{"compound": "CsMnO₂", "space_group": "I4̄2d", "method": "r2SCAN+U", "mean atomic volume [Å^3/atom]": 18.9}
{"compound": "LaTh₂O₄N", "space_group": "R3m", "method": "r²SCAN", "mean atomic volume [Å^3/atom]": 15.7}
{"compound": "KLiTl₂O₄", "space_group": "I4̄2m", "method": "a search for the first decomposition (r2SCAN), in part estimated by learned potentials", "first-step weight loss due to O₂ release [%]": 1.9}
{"compound": "KCuMnSe₂", "space_group": "I4̄m2", "method": "r2SCAN+rVV10", "largest site-resolved magnetic moment [Bohr magnetons]": 4.06, "magnetization [T]": 0.00, "energy gain of the FM state over the most stable alternative spin configuration [meV per magnetic atom]": -138}
{"compound": "TmMg4Ir5", "space_group": "P4/m", "method": "r²SCAN", "mean atomic volume [Å^3/atom]": 15.6}
{"compound": "BaSb2O6", "space_group": "P63/mcm", "method": "HSE", "calculated min. direct gap [eV]": 5.07}
{"compound": "Ra₂AuSb", "space_group": "Fm3̄m", "method": "r²SCAN", "mean atomic volume [Å^3/atom]": 38.1}
{"compound": "ZnCo₂O₃", "space_group": "Cmc2₁", "method": "r2SCAN+U", "net spin moment [μB per atom]": 0.00}